First-principles data

amorphous 2:1:3 indium-gallium-zinc oxide, O atom (bonded to 1 In, 1 Ga and 2 Zn; 3.03 Å from the defect) at an O vacancy with one H 3.7 Å away (charge +1; as H on metal; the missing O was bonded to 3 In and 2 Zn; the metals nearest to the vacant site are Zn at 2.2 Å, In at 2.2 Å, In at 2.3 Å, In at 2.5 Å and Zn at 2.5 Å) by r2SCAN (remark: not checked against measurements; a learned potential made the glass; without the cell's charged background, about 0.2 eV higher per unit of positive charge; with the core hole its sign may differ) => initial-state ΔBE(O 1s) vs. the O mean in the defect-free film -0.76 eV, initial-state O 1s core-level binding energy shift relative to the same atom in the defect-free structure -0.07 eV
amorphous oxide of In and Zn in the atomic ratio 1:2, O atom (bonded to 2 In and 2 Zn; 2.85 Å from the defect) (the lower in shift of 2 such) at an O vacancy with two H 4.1 and 4.2 Å away (charge 0; as two H on metals; the missing O was bonded to 4 In; the metals nearest to the vacant site are In at 2.3 Å, In at 2.6 Å, In at 2.6 Å, In at 2.8 Å and Zn at 3.0 Å) by r2SCAN (remark: not checked against measurements; a learned potential made the glass; with the core hole its sign may differ) => initial-state ΔBE(O 1s) vs. the O mean in the defect-free film 0.21 eV, initial-state O 1s core-level binding energy shift relative to the same atom in the defect-free structure 0.09 eV
amorphous In-Zn oxide (In:Zn = 5:1), O atom (bonded to 2 In and 1 Zn; 1.75 Å from the defect) at interstitial H (charge +1; as a hydroxyl; nearest metals Zn at 2.4 Å, In at 2.6 Å, Zn at 2.7 Å, In at 2.7 Å and In at 2.8 Å) by r2SCAN (remark: not checked against measurements; a learned potential made the glass; without the cell's charged background, about 0.2 eV higher per unit of positive charge; with the core hole its sign may differ) => initial-state ΔBE(O 1s) vs. the O mean in the defect-free film 0.01 eV, initial-state O 1s core-level binding energy shift relative to the same atom in the defect-free structure 0.19 eV
amorphous oxide of In and Ga in the atomic ratio 3:1, O atom (bonded to 2 In and 1 Ga; 2.53 Å from the defect) at interstitial H (charge -1; as H on metal; nearest metals Ga at 1.7 Å, In at 2.0 Å, Ga at 2.6 Å, In at 3.6 Å and Ga at 3.7 Å) by r2SCAN (remark: not checked against measurements; a learned potential made the glass; usually not the lowest form at this charge; without the cell's charged background, about 0.2 eV higher per unit of positive charge; with the core hole its sign may differ) => initial-state ΔBE(O 1s) vs. the O mean in the defect-free film -0.53 eV, initial-state O 1s core-level binding energy shift relative to the same atom in the defect-free structure -0.28 eV
amorphous oxide of Ga and Zn in the atomic ratio 5:1, O atom (bonded to 3 Ga and 1 Zn; 2.68 Å from the defect) at interstitial H (charge -1; as H on metal; nearest metals Ga at 1.6 Å, Ga at 1.7 Å, Ga at 2.8 Å, Ga at 3.0 Å and Ga at 3.1 Å) by r2SCAN (remark: not checked against measurements; a learned potential made the glass; usually not the lowest form at this charge; without the cell's charged background, about 0.2 eV higher per unit of positive charge; with the core hole its sign may differ) => initial-state ΔBE(O 1s) vs. the O mean in the defect-free film 0.25 eV, initial-state O 1s core-level binding energy shift relative to the same atom in the defect-free structure -0.03 eV
amorphous 2:3:1 indium-gallium-zinc oxide, O atom (bonded to 1 In, 2 Ga and 1 Zn; 3.50 Å from the defect) at interstitial H (charge +1; as a hydroxyl; nearest metals Ga at 2.5 Å, In at 2.7 Å, In at 2.9 Å, Zn at 3.1 Å and Ga at 3.1 Å) by r2SCAN (remark: not checked against measurements; a learned potential made the glass; without the cell's charged background, about 0.2 eV higher per unit of positive charge; with the core hole its sign may differ) => initial-state ΔBE(O 1s) vs. the O mean in the defect-free film -0.35 eV, initial-state O 1s core-level binding energy shift relative to the same atom in the defect-free structure 0.28 eV
amorphous oxide of In and Ga in the atomic ratio 1:5, O atom (bonded to 2 In and 1 Ga; 3.76 Å from the defect) at interstitial H (charge +1; as a hydroxyl; nearest metals Ga at 2.4 Å, Ga at 2.5 Å, Ga at 2.6 Å, In at 2.8 Å and Ga at 2.8 Å) by r2SCAN (remark: not checked against measurements; a learned potential made the glass; without the cell's charged background, about 0.2 eV higher per unit of positive charge; with the core hole its sign may differ) => initial-state ΔBE(O 1s) vs. the O mean in the defect-free film 0.17 eV, initial-state O 1s core-level binding energy shift relative to the same atom in the defect-free structure 0.17 eV
amorphous 3:1:1 indium-gallium-zinc oxide, O atom (bonded to 2 In and 1 Ga; 3.58 Å from the defect) at an O vacancy (charge +2; the missing O was bonded to 3 In and 1 Zn; nearest metals Zn at 2.1 Å, In at 2.3 Å, In at 2.4 Å, In at 2.6 Å and Ga at 3.8 Å) by r2SCAN (remark: not checked against measurements; a learned potential made the glass; without the cell's charged background, about 0.2 eV higher per unit of positive charge; with the core hole its sign may differ) => initial-state ΔBE(O 1s) vs. the O mean in the defect-free film 0.44 eV, initial-state O 1s core-level binding energy shift relative to the same atom in the defect-free structure 0.29 eV
amorphous In-Ga oxide (In:Ga = 2:1), O atom (bonded to 1 In and 2 Ga; 1.98 Å from the defect) at interstitial H (charge -1; as a hydroxyl; nearest metals Ga at 2.5 Å, In at 2.5 Å, In at 2.9 Å, In at 2.9 Å and Ga at 2.9 Å) by r2SCAN (remark: not checked against measurements; a learned potential made the glass; metals trap two of the electrons, and in HSE06 such forms are almost never as stable as charge +1; includes a lasting rearrangement of the glass; without the cell's charged background, about 0.2 eV higher per unit of positive charge; with the core hole its sign may differ) => initial-state ΔBE(O 1s) vs. the O mean in the defect-free film 0.50 eV, initial-state O 1s core-level binding energy shift relative to the same atom in the defect-free structure 0.42 eV
amorphous form of Ga2O3, O atom (bonded to 3 Ga; 3.05 Å from the defect) at interstitial H (charge -1; as H on metal; nearest metals Ga at 1.5 Å, Ga at 2.6 Å, Ga at 3.4 Å, Ga at 3.4 Å and Ga at 3.5 Å) by r2SCAN (remark: not checked against measurements; a learned potential made the glass; usually not the lowest form at this charge; without the cell's charged background, about 0.2 eV higher per unit of positive charge; with the core hole its sign may differ) => initial-state ΔBE(O 1s) vs. the O mean in the defect-free film -0.48 eV, initial-state O 1s core-level binding energy shift relative to the same atom in the defect-free structure 0.25 eV
amorphous oxide of Ga and Zn in the atomic ratio 2:1, O atom (bonded to 3 Ga; 2.48 Å from the defect) at an O vacancy (charge +2; the missing O was bonded to 2 Ga and 1 Zn; nearest metals Ga at 2.3 Å, Zn at 2.3 Å, Ga at 2.4 Å, Ga at 3.1 Å and Ga at 3.4 Å) by r2SCAN (remark: not checked against measurements; a learned potential made the glass; without the cell's charged background, about 0.2 eV higher per unit of positive charge; with the core hole its sign may differ) => initial-state ΔBE(O 1s) vs. the O mean in the defect-free film 1.10 eV, initial-state O 1s core-level binding energy shift relative to the same atom in the defect-free structure 1.07 eV
amorphous 2:1:1 indium-gallium-zinc oxide, O atom (bonded to 1 In, 1 Ga and 1 Zn; 3.95 Å from the defect) at an O vacancy holding one H (charge -1; as H on metal; the missing O was bonded to 1 Ga and 2 Zn; nearest metals Zn at 1.6 Å, Ga at 1.6 Å, Zn at 2.6 Å, Zn at 2.7 Å and Zn at 3.4 Å) by r2SCAN (remark: not checked against measurements; a learned potential made the glass; it may ionize in a larger cell; metals trap two of the electrons, and in HSE06 such forms are almost never as stable as charge +1; without the cell's charged background, about 0.2 eV higher per unit of positive charge; with the core hole its sign may differ) => initial-state ΔBE(O 1s) vs. the O mean in the defect-free film -0.14 eV, initial-state O 1s core-level binding energy shift relative to the same atom in the defect-free structure -0.02 eV
amorphous 1:3:6 indium-gallium-zinc oxide, O atom (bonded to 4 Zn; 3.64 Å from the defect) at an O vacancy holding one H (charge +1; as H on metal; the missing O was bonded to 1 Ga and 3 Zn; nearest metals Zn at 1.6 Å, Ga at 2.3 Å, Zn at 2.5 Å, Ga at 3.0 Å and Zn at 3.2 Å) by r2SCAN (remark: not checked against measurements; a learned potential made the glass; without the cell's charged background, about 0.2 eV higher per unit of positive charge; with the core hole its sign may differ) => initial-state ΔBE(O 1s) vs. the O mean in the defect-free film 0.22 eV, initial-state O 1s core-level binding energy shift relative to the same atom in the defect-free structure -0.05 eV
amorphous 2:1:2 indium-gallium-zinc oxide, O atom (bonded to 1 In, 1 Ga and 2 Zn; 3.54 Å from the defect) at interstitial H (charge -1; as a hydroxyl; nearest metals In at 2.7 Å, Zn at 2.7 Å, Zn at 2.7 Å, Ga at 2.9 Å and Zn at 3.0 Å) by r2SCAN (remark: not checked against measurements; a learned potential made the glass; metals trap two of the electrons, and in HSE06 such forms are almost never as stable as charge +1; includes a lasting rearrangement of the glass; without the cell's charged background, about 0.2 eV higher per unit of positive charge; with the core hole its sign may differ) => initial-state ΔBE(O 1s) vs. the O mean in the defect-free film 0.25 eV, initial-state O 1s core-level binding energy shift relative to the same atom in the defect-free structure -0.24 eV
amorphous InGaZnO4 generated with a cooling rate of 270 K/ps, O atom (bonded to 1 In and 2 Zn; 3.42 Å from the defect) at interstitial H (charge -1; as a hydroxyl; nearest metals In at 2.4 Å, In at 2.6 Å, Zn at 2.6 Å, Zn at 2.8 Å and Ga at 2.9 Å) by r2SCAN (remark: not checked against measurements; a learned potential made the glass; it may ionize in a larger cell; metals trap two of the electrons, and in HSE06 such forms are almost never as stable as charge +1; includes a lasting rearrangement of the glass; without the cell's charged background, about 0.2 eV higher per unit of positive charge; with the core hole its sign may differ) => initial-state ΔBE(O 1s) vs. the O mean in the defect-free film -0.53 eV, initial-state O 1s core-level binding energy shift relative to the same atom in the defect-free structure 0.01 eV
amorphous oxide of In and Zn in the atomic ratio 2:1, O atom (bonded to 3 In and 1 Zn; 3.59 Å from the defect) at interstitial H (charge +1; as a hydroxyl; nearest metals Zn at 2.4 Å, Zn at 2.5 Å, In at 2.6 Å, Zn at 2.6 Å and Zn at 3.0 Å) by r2SCAN (remark: not checked against measurements; a learned potential made the glass; without the cell's charged background, about 0.2 eV higher per unit of positive charge; with the core hole its sign may differ) => initial-state ΔBE(O 1s) vs. the O mean in the defect-free film 0.23 eV, initial-state O 1s core-level binding energy shift relative to the same atom in the defect-free structure 0.05 eV